compound	symmetry	method	index of refraction	n$_{max}$ − n$_{min}$	lab value
Cs4MoRe2O12	I-42d	r2SCAN, of the electrons alone, at long wavelengths	1.563	0.007	-
Ca$_5$Ga$_2$As$_6$	#55	r2SCAN, of the electrons alone, at long wavelengths	3.229	0.228	-
NaLiWO4	Cmcm	r2SCAN, of the electrons alone	1.649	0.065	-
AgBiO$_2$	#11	r2SCAN, of the electrons alone, at long wavelengths	2.393	0.251	-
Na$_2$Sr$_2$TeS$_4$	#12	r2SCAN, of the electrons alone, at long wavelengths	2.302	0.567	-
RbCa(CO3)F	P-6m2	r2SCAN, of the electrons alone, at long wavelengths	1.546	0.112	-
ZrTiO$_4$	#7	r2SCAN, of the electrons alone, at long wavelengths	2.379	0.185	ZrTiO4 (Pbcn): refractive index 2.2 (film, at 500 nm)
K$_2$TaNbO$_6$	#8	r2SCAN, of the electrons alone, at long wavelengths	2.211	0.054	KTa0.5Nb0.5O3 (alloy): refractive index 2.275 (film, at 488 nm)
Ba$_2$Bi$_2$O$_5$	#14	r2SCAN, of the electrons alone, at long wavelengths	2.181	0.186	-
FeSe2	Pa-3	r2SCAN, of the electrons alone	4.201	0.000	-
scheelite-type ZrSiO$_4$	-	r2SCAN, of the electrons alone, at long wavelengths	2.055	0.011	ZrSiO4 (zircon): refractive index 1.923 (at 589 nm, birefringent); ZrSiO4 (zircon, I41/amd): size of the birefringence 0.062 (at 589 nm, hyacinth variety)
NaTaO$_2$	#160	r2SCAN, of the electrons alone, at long wavelengths	2.626	1.123	-
KSrF3	R3c	r2SCAN, of the electrons alone, at long wavelengths	1.396	0.006	-
K3BF6	Fm-3m	r2SCAN, of the electrons alone, at long wavelengths	1.430	0.000	-
BaPb$_2$F$_6$	#139	r2SCAN, of the electrons alone, at long wavelengths	1.687	0.019	-
trigonal K$_2$GeF$_6$	-	r2SCAN, of the electrons alone, at long wavelengths	1.424	0.012	refractive index 1.383 (at 589 nm, middle principal value)
cubic ZrV$_2$O$_7$	#205	r2SCAN, of the electrons alone, at long wavelengths	1.965	0.000	-
HfO(ClO2)2	C222	r2SCAN, of the electrons alone, at long wavelengths	1.740	0.348	-
NaLiBeF$_4$	#62	r2SCAN, of the electrons alone, at long wavelengths	1.343	0.010	-
SbAsO$_4$	#62	r2SCAN, of the electrons alone, at long wavelengths	1.912	0.213	-
NaBa$_4$Bi$_3$O$_{12}$	#229	r2SCAN, of the electrons alone, at long wavelengths	2.160	0.000	-
KMg2Cd2As3	P-4m2	r2SCAN, of the electrons alone	2.908	0.348	-
ramsdellite TiO$_2$	#62	r2SCAN, of the electrons alone, at long wavelengths	2.394	0.421	TiO2 (phase not stated): refractive index 2.7 (in the visible), size of the birefringence 0.287 (single crystal)
Li$_2$CN$_2$	#139	r2SCAN, of the electrons alone, at long wavelengths	1.620	0.413	-